DFT results

Pr2Pt3 (Cmce), (112) facet by r2SCAN meta-GGA => surface energy γ 1.23 J m⁻²
BaNd2ZnO5 (I4/mcm), (213) facet by r2SCAN+rVV10 => surface energy γ 1.39 J m⁻²